Computed values

SrGe4Se2S3 (Immm)
functional: r2SCAN+rVV10+SOC
hole mass (harmonic mean over directions): 0.096 m_e

BeZn3SeTe3 (Cm)
functional: vdW-DF3-opt1
hole mass (harmonic mean over directions): 0.288 m_e

LuAg2GaS4 (I-4)
functional: DFT (PBEsol)
hole mass (harmonic mean over directions): 1.976 m_e
shear modulus (Hill average): 12.56 GPa
Young's modulus (Hill average): 35.43 GPa
elastic constant C11: 74.01 GPa
elastic constant C12: 59.17 GPa

RbBrF2 (R-3m)
functional: DFT (r2SCAN)
hole mass (harmonic mean over directions): 2.879 m_e

Ga2Te4S (C2/m)
functional: HSE06+D3(BJ)
hole mass (harmonic mean over directions): 0.207 m_e
shear modulus (Hill average): 19.95 GPa
Young's modulus (Hill average): 48.72 GPa
highest zone-centre vibration of the computed cell: 268.4 cm⁻¹
Poisson's ratio (Hill average): 0.221

Pb3Ga2O6 (I4/mmm)
functional: DFT (PBEsol)
remark: doubtful
hole mass (harmonic mean over directions): 0.963 m_e

CsNaTe (P-6m2)
functional: vdW-DF3-opt1
hole mass (harmonic mean over directions): 0.596 m_e
shear modulus (Hill average): 8.41 GPa
Young's modulus (Hill average): 21.37 GPa
elastic constant C11: 34.77 GPa
elastic constant C12: 16.50 GPa

LiAgMgSiSe3Te (P1)
functional: DFT (PBEsol)
remark: doubtful
hole mass (harmonic mean over directions): 0.709 m_e